{"compound": "MgAl2", "space_group": "P-3m1", "method": "MEAM (force field)", "mean atomic volume [Å3/atom]": 18.7}
{"compound": "rucklidgeite (PbBi2Te4)", "system": "ultrathin sheet, 2-layer", "method": "r2SCAN+rVV10", "average nearest-neighbor distance [Å]": 3.127, "thickness between the outermost atoms [Å]": 25.59, "mean layer spacing [Å]": 14.29}
{"compound": "titanium monosilicide (TiSi)", "space_group": "Cmmm", "method": "LDA", "mean atomic volume [Å3/atom]": 13.8}
{"compound": "Ge2TeSe", "space_group": "R3m", "system": "(11-20) surface, 4.0 Å film", "method": "PBE", "ionisation energy [eV]": 4.72}
{"compound": "LiAgMgC2O6", "space_group": "P1", "method": "r2SCAN+rVV10", "remark": "doubtful", "reciprocal of the direction-averaged inverse hole effective mass [m0]": 3.739}
{"compound": "Ga3PAs2", "space_group": "Imm2", "method": "PBE", "calculated direct band gap [eV]": 0.979}
{"compound": "MgInAl2Si2", "space_group": "Pmn21", "system": "germanium-for-silicon substitution (Ge_Si) (next to 4 Al, 2 In and 3 Mg), substituted fraction x = 1/8", "method": "LDA", "cell parameter a [Å]": 3.981, "unit-cell edge length b [Å]": 7.321, "c [Å]": 7.565, "average nearest-neighbor distance at the 9-coordinate dopant site [Å]": 2.799, "volumetric strain based on volume per atom [%]": 0.621}
{"compound": "In2TeSe", "space_group": "R3m", "system": "sheet, 2 layers", "method": "LDA", "remark": "doubtful", "ionisation energy [eV]": 5.62}
{"compound": "rock-salt MnO", "space_group": "Fm-3m", "system": "(001) surface, 17.4 Å film", "method": "WC", "remark": "not the ground state; doubtful: it includes the strain energy of another functional's geometry", "E_surf [J m⁻²]": 0.62}
{"compound": "Ga2Al2N3P", "space_group": "P3m1", "system": "neutral gallium vacancy defect (Vac_Ga) (4-fold site), 32-atom supercell", "method": "r2SCAN", "remark": "doubtful", "density of states N(E) averaged over approximately E_F ± 0.4 eV [states/eV per atom]": 0.208}
{"compound": "NaZnAs", "space_group": "P4/nmm", "system": "lead-for-zinc substitution (Pb_Zn), substituted fraction x = 1/8", "method": "r2SCAN", "total magnetic moment per cell [Bohr magnetons]": 0.074, "largest on-site spin moment [Bohr magnetons]": 0.009}
{"compound": "Nb2W2CN3", "space_group": "Pm", "system": "neutral H interstitial, 24-atom cell", "method": "r2SCAN", "density of states N(E) averaged over approximately E_F ± 0.4 eV [states/eV per atom]": 0.272}
{"compound": "InGaSbBi", "space_group": "R3m", "system": "(11-20) surface plane, thickness t = 6.8 Å", "method": "LDA", "calculated band-gap energy [eV]": 0.00}
{"compound": "WTiTe4", "system": "sheet", "method": "PBEsol", "work function [eV]": 4.95}
{"compound": "hexagonal zinc(II) selenide", "system": "neutral selenium vacancy defect (Vac_Se), 36-atom supercell", "lab value": "undoped ZnSe (wurtzite, P63mc): band gap 2.8 eV (0 K, direct)", "method": "PBE+D3", "calculated largest energy gap near the Fermi level [eV]": 1.876, "calculated energy separation between the highest filled and lowest empty states [eV]": 1.876}
{"compound": "NaCdSb", "space_group": "Pnma", "method": "mBJ", "calculated largest energy gap near the Fermi level [eV]": 0.688, "calculated energy separation between the highest filled and lowest empty states [eV]": 0.688}